According to PET-MAD-S 1.6 (machine-learned potential), trigonal AuCuSn2 [P-3m1, no. 164] (biaxial ε_∥ = +1.6%, (0001) plane) has a total energy per atom referenced to zero strain of 4.592 meV per atom and a mean in-plane stress σ_∥ (positive = tensile) of 2.204 GPa.
According to PET-OMAD-S (machine-learned potential), rhombohedral Hf2ZrN2 [R-3m, no. 166] (biaxial ε_∥ = -1.2%, (10-10) plane) has a total energy per atom referenced to zero strain of 4.800 meV per atom and a mean in-plane stress σ_∥ (positive = tensile) of -4.769 GPa.
According to MACE-MPA-0 (machine-learned potential), monoclinic HfZr5N6 [C2/m, no. 12] (+4.5% [010]/[001] shear strain) has a total energy per atom referenced to zero strain of 9.871 meV per atom and a shearing stress (τ) of 5.822 GPa.
At the MACE-MPA-0 (machine-learned potential) level, hexagonal LuNi5 [P6/mmm, no. 191] (biaxial ε_∥ = -1.2%, (11-20) plane) shows a total energy per atom referenced to zero strain of 3.593 meV per atom and a mean in-plane stress σ_∥ (positive = tensile) of -3.665 GPa.
At the DFT-PBEsol level, trigonal In2GaN3 [P3m1, no. 156] (biaxial ε_∥ = -3%, (0001) plane) shows a total energy per atom referenced to zero strain of 23.36 meV per atom and a mean in-plane stress σ_∥ (positive = tensile) of -9.086 GPa.
At the DFT-PBE level, Zn2SnGeO6 [R3] (+2.25% biaxial strain in the (0001) plane) shows a total energy per atom referenced to zero strain of 11.79 meV per atom and a mean in-plane stress σ_∥ (positive = tensile) of 7.600 GPa.
At the DFT-PBEsol level, rhombohedral Y2CoAgBi2 [R3m, no. 160] (+2% biaxial strain parallel to (0001), zero out-of-plane strain) shows a total energy per atom referenced to zero strain of 10.17 meV per atom and a mean in-plane stress σ_∥ (positive = tensile) of 3.372 GPa.
At the PET-OMAD-S+D3(BJ) (machine-learned potential) level, InGaTe2 [P-6m2] (+1.6% biaxial strain in the (0001) plane, other dimensions held) shows a total energy per atom referenced to zero strain of 4.039 meV per atom and a mean in-plane stress σ_∥ (positive = tensile) of 1.270 GPa.
According to DFT-PBEsol, orthorhombic CdHg2Te3 [Imm2, no. 44] (biaxial ε_∥ = +2.4%, (001) plane) has a total energy per atom referenced to zero strain of 4.389 meV per atom and a mean in-plane stress σ_∥ (positive = tensile) of 0.874 GPa.
According to DFT-PBEsol, cubic VNiSi [F-43m, no. 216] (+4.5% biaxial strain parallel to (111), zero out-of-plane strain) (remark: doubtful) has a total energy per atom referenced to zero strain of 63.61 meV per atom.
At the Tersoff (force field) level, GeSi3 [P2/m] (+2.4% biaxial strain in the (001) plane) shows a total energy per atom referenced to zero strain of 13.44 meV per atom and a mean in-plane stress σ_∥ (positive = tensile) of 4.216 GPa.
According to PET-OMat-S (machine-learned potential), orthorhombic CrNbS4 [Cmmm, no. 65] (biaxial ε_∥ = -2.25%, (001) plane) has a total energy per atom referenced to zero strain of 10.37 meV per atom and a mean in-plane stress σ_∥ (positive = tensile) of -3.845 GPa.